DFT results

When a vanadium-on-In substitution in wurtzite InN (charge state +2) is calculated with DFT (PBEsol) (remark: from a small supercell, whose images affect the defect strongly; the host's gap nearly or wholly closes in this functional), the on-site spring constant k_min of vanadium in the most compliant direction is 28.3 eV/Å², the on-site force constant of V along the intermediate principal axis is 28.5 eV/Å² and the V self-force constant along the stiffest principal axis is 28.5 eV/Å².